N12-SX run on Ca₂Cu₂PAs (112̄0) in P6̄m2, hexagonal, slab thickness = 8.1 Å finished: calculated smallest direct gap = 1.421 eV